DFT results

formula; system; functional; remark; initial-state ΔBE(O 1s) vs. the O mean in the defect-free film [eV]; initial-state O 1s core-level binding energy shift relative to the same atom in the defect-free structure [eV]
non-crystalline InGaZnO₄; "O atom (bonded to 1 In, 1 Ga and 2 Zn; to 1 In, 1 Ga and 1 Zn without the defect; 3.08 Å from the defect) at an O vacancy holding two H (charge 0; as two H on metals; the missing O was bonded to 1 Ga and 2 Zn; nearest metals Zn at 1.5 Å, Zn at 2.7 Å, Zn at 2.8 Å, Zn at 3.5 Å and Ga at 3.5 Å)"; r²SCAN; "not checked against measurements; a learned potential made the glass; the structure isn't a minimum in HSE06; includes a lasting rearrangement of the glass; with the core hole its sign may differ"; -0.21; 0.58